First-principles data

Crystal  Method  Remark  Reaction enthalpy at 298 K [kJ/mol]
the gas-phase protolysis Ti(N(CH3)2)4 + CH3OH → Ti(N(CH3)2)3(CH3O) + HN(CH3)2  PW6B95-D3(BJ)//ωB97X-D3(BJ)  the same calculation in ωB97M-V missed its lab check on transition metals' reaction enthalpies  -61.4